Computed values

[r2SCAN] Cs2FeBrF6 (space group I4/mmm), collinear AFM, moments changing sign from one (101) plane to the next: ρ = 4.363 g/cc, ⟨dNN⟩ = 2.143 angstrom
[r2SCAN] PtAu4 (space group Immm): ρ = 19.17 g/cc, ⟨dNN⟩ = 2.849 angstrom, lattice parameter a = 2.935 angstrom, cell length b = 4.023 angstrom, unit cell dimension c = 14.42 angstrom, mean bond length between the Pt site and its 12 nearest neighbours = 2.875 angstrom
[HSE06] MgPbZn4Te6 (space group P3m1): ρ = 5.398 g/cc, ⟨dNN⟩ = 2.716 angstrom, lattice parameter a = 4.405 angstrom, unit cell dimension c = 23.04 angstrom, mean bond length between the Pb site and its 4 nearest neighbours = 3.128 angstrom
[PBEsol] KAg3HfTe4 (space group P-43m): ρ = 5.745 g/cc, ⟨dNN⟩ = 2.789 angstrom, lattice parameter a = 6.723 angstrom, mean bond length between the K site and its 4 nearest neighbours = 3.137 angstrom
[r2SCAN+D3(BJ)] NOFCl2 (space group P2_1/c): ρ = 2.119 g/cc, ⟨dNN⟩ = 1.528 angstrom, lattice parameter a = 8.853 angstrom, cell length b = 4.994 angstrom, unit cell dimension c = 9.339 angstrom, lattice angle β of the conventional cell = 114.5 degrees
[r2SCAN+D3(BJ)] C6N6Se3 (space group P2_1), under 2 GPa pressure: ρ = 3.072 g/cc, ⟨dNN⟩ = 1.365 angstrom, avg. 1NN shell distance (Se site) = 1.816 angstrom
[r2SCAN] Pt5ZnAl2 (space group Cmmm): ρ = 15.67 g/cc, ⟨dNN⟩ = 2.635 angstrom, lattice parameter a = 7.357 angstrom, cell length b = 7.985 angstrom, unit cell dimension c = 3.948 angstrom, mean bond length between the Pt site and its 12 nearest neighbours = 2.747 angstrom
[HSE06] BaSrHfS4 (space group Cmcm): ρ = 4.724 g/cc, ⟨dNN⟩ = 2.632 angstrom, lattice parameter a = 6.965 angstrom, cell length b = 15.41 angstrom, unit cell dimension c = 6.965 angstrom